Calculated properties

| formula | system | functional | remark | maximum total EI cross section [Å²] |
|---|---|---|---|---|
| gaseous BBr3(PMe3) | name: tribromo(trimethylphosphine)boron | binary-encounter-Bethe (BEB) theory on G0W0 levels//ωB97X-D3(BJ) | this method missed its lab check | 28.7 |